DFT results

At the r²SCAN level, the (10$\bar{1}$0) facet of rhombohedral Fe$_3$CoGa (space group R$\bar{3}$m) shows a surface formation energy of 2.37 J/m².
According to r²SCAN, the (010) facet of triclinic SrCaAl$_2$Si$_2$N$_6$ (space group P1) has a surface formation energy of 1.47 J/m².
According to r²SCAN, the (12-30) surface of Sc2Mn3Cu9Sb7 (space group P-6) (remark: perhaps lowered by a distortion) has a surface formation energy of 0.59 J/m².
According to r²SCAN, the (210) facet of spinel CdV$_2$O$_4$ has a surface formation energy of 1.32 J/m².
At the r²SCAN level, the (102) facet of orthorhombic Sr$_3$SnS$_4$ (space group Pmmm) shows a surface formation energy of 0.38 J/m².
According to r²SCAN, the (011) surface of CeNi6Zn6 (space group Immm) (no spin) has a surface formation energy of 1.45 J/m².
According to r²SCAN, the (11-26) surface of PbCdF6 (space group R-3) has a surface formation energy of 0.52 J/m².
At the r²SCAN level, the (210) facet of orthorhombic FeNiSi (space group Pnma) shows a surface formation energy of 1.90 J/m².